Task: estimate the rev-vdW-DF2 result for the reaction cyclo[CH2CH2CH2CH2CH2CH]* → cyclo[CH2CH2CH2CH2CHCH]* + H* on Rh(211) (remark: not checked against measurements).
Answer: reaction energy with each species adsorbed separately -0.58 eV

Task: estimate the rev-vdW-DF2 result for the reaction Al(CH3)2* + TiBr4* → Al(CH3)2Br* + TiBr3* on Al-terminated γ-TiAl(110) (remark: this method puts whole depositions too far uphill).
Answer: reaction energy with each species adsorbed separately -0.04 eV

Task: estimate the RPBE//rev-vdW-DF2 result for the reaction Zn(C2H5)(acac)* → Zn(acac)* + C2H5* on Ni(111) (acac: acetylacetonate) (remark: this method puts whole depositions too far uphill).
Answer: reaction energy with each species adsorbed separately -0.86 eV

Task: estimate the RPBE//rev-vdW-DF2 result for the conversion of Ta(NH3)F5* to Ta(NH2)(HF)F4* on N-terminated ε-TaN(10-11) (remark: this method puts whole depositions too far uphill).
Answer: reaction energy with each species adsorbed separately 1.15 eV